Computed values

DFT (r2SCAN) predicts that Sc6PSb5 (C2/m) has an average distance from the Sb site to its 6 nearest neighbors of 2.932 angstrom.
DFT (r2SCAN) gives SnSc4SbTe2 (P2/m) an average distance from the Sb site to its 6 nearest neighbors of 2.907 angstrom.
HSE06+D3 gives SbGaCl6 (C2) an average distance from the Sb site to its 6 nearest neighbors of 2.654 angstrom.
DFT (r2SCAN) predicts that InTlLaSbSe4 (P2/m) has an average distance from the Sb site to its 6 nearest neighbors of 2.916 angstrom.